- reaction Rh(CH2CHCHCH2)(Cp)* + O* → Rh(cyclo[CCHCHCHCH])(CH2CHCHCH2)* + OH* on Rh(111) precovered with 10.2 O per nm², 1.57 nm² cell: RPBE//rev-vdW-DF2 (remark: an adsorbate's ring lies on the surface, and has nearly left its metal; the barrier may be too high, as the path starts above the reactants' lowest state) energy barrier measured from the isolated adsorbed reactants 0.41 eV
- reaction Ru(cymene)(chd)* + O* → Ru(cyclo[CH2CHCHCHCHCH])(cymene)* + OH* on Ru(10-15) precovered with 5.9 O per nm², 1.69 nm² cell, chd: 1,3-cyclohexadiene, cymene: p-cymene: r2SCAN+rVV10//rev-vdW-DF2 (remark: the same calculation in rev-vdW-DF2 missed its lab check on clean surfaces' barriers; the layer rearranges into a higher form than its reference, and a lower one may exist; an adsorbate's ring lies on the surface, and has nearly left its metal; an adsorbed state may be short-lived; it may split as it lands; the barrier may be far too high, as the path may not begin at the reactant's lowest pose; the search may have missed a lower arrangement of the layer) energy barrier measured from the isolated adsorbed reactants 1.40 eV
- CCH2CHCCCHCHC* + O* → CCHCHCCCHCHC* + OH* on Ir(100): optB88-vdW//rev-vdW-DF2 (remark: the same calculation in rev-vdW-DF2 missed its lab check; a much lower path may exist) energy barrier measured from the isolated adsorbed reactants 1.26 eV
- reaction MoH2Cp2* + O* → MoH2(Cp)* + cyclo[CH(O)CHCHCHCH]* on Mo(321) precovered with 10.8 O per nm², 1.67 nm² cell: rev-vdW-DF2 (remark: this method missed its lab check on clean surfaces' barriers; an adsorbate's ring lies on the surface, and has nearly left its metal; an adsorbed state may be short-lived; it may split as it lands; the barrier may be far too high, as the path may not begin at the reactant's lowest pose; the layer rearranges into a higher form than its reference, and a lower one may exist; the barrier may be too low, as DFT didn't follow the whole path; DFT didn't follow the whole path) energy barrier measured from the isolated adsorbed reactants 2.86 eV